First-principles data

When Sn2PbSrO6 in P4_2/mcm, No. 132 is calculated with PBEsol, the hole eff. mass (directional harmonic avg.) is 1.036 m_e and the energy per atom referenced to the I-42m atomic arrangement is 1.771 meV atom⁻¹.
When InBi3S6 in R3m, No. 160 (under 1.5 GPa) is calculated with r2SCAN+D3(BJ), the atomic volume is 24.2 Å3/atom.
We ran LDA on TaB3 in R-3m, No. 166 and found that its mean density of states in a window of roughly ±0.2 eV centred on EF is 0.083 states/eV per atom.
We ran PBEsol on Yb2AgAuIn4 in Amm2 (+3% uniaxial strain along [010], other dimensions held) and found that its calculated energy band gap is 0.00 eV.
When YBa5O6 in C2/m, No. 12 is calculated with PBEsol, the ΔHf is -2.70 eV/atom.
We ran LDA on Ir4Ru3 in I4/mmm, No. 139 and found that its mean density of states in a window of roughly ±0.2 eV centred on EF is 0.940 states/eV per atom.
When CdHg3S3Te in R3m is calculated with HSEsol, the calculated minimum vertical band gap is 0.390 eV.
We ran r2SCAN-L on PtSi in Pmmn, No. 59 and found that its mean density of states in a window of roughly ±0.4 eV centred on EF is 0.265 states/eV per atom.
When SnAgAu2 in R3m, No. 160 (at the lattice parameters of Au2CuSn) is calculated with rev-vdW-DF2, the calculated energy band gap is 0.00 eV.
We ran PET-OMat-S (machine-learned potential) on InPd3Mg4 in P4/mmm, No. 123 (remark: doubtful: it relaxed to a cell whose proportions differ from the given one's by over 8%) and found that its atomic volume is 17.6 Å3/atom.
When Ni5PdFe2 in Pmmm, No. 47 is calculated with r2SCAN (remark: doubtful: it includes the strain energy of another functional's geometry), the ΔHf is -0.10 eV/atom.
When Sr2AuAl in R3m is calculated with LDA, the mean density of states in a window of roughly ±0.2 eV centred on EF is 0.852 states/eV per atom and the mean magnitude of the group velocity on the Fermi surface is 3.405 10⁵ m/s.
We ran r2SCAN on Ir3Mn in Pm-3m, No. 221 and found that its mean density of states in a window of roughly ±0.2 eV centred on EF is 1.051 states/eV per atom, its mean magnitude of the group velocity on the Fermi surface is 3.646 10⁵ m/s, its spin polarisation near the Fermi level is 64.19 % and its maximum local spin moment is 3.157 μB.
We ran PBEsol on Bi3AlO6 in R3 (at 9 GPa) and found that its average electron effective mass is 1.03 m_e.
When Ge5Si7C4 in Pm, No. 6 is calculated with TM, the calculated energy band gap is 0.00 eV.
We ran r2SCAN+rVV10 on ScLu3Sb4 in Pm-3m, No. 221 (uniaxial [111] strain of +3%) and found that its reflectance at 589 nm is 41.05 %, its refractive index at 589 nm is 3.634, its extinction coefficient κ (λ = 589 nm) is 1.784, its refractive index at 193 nm is 1.502 and its extinction coefficient κ (λ = 193 nm) is 1.971.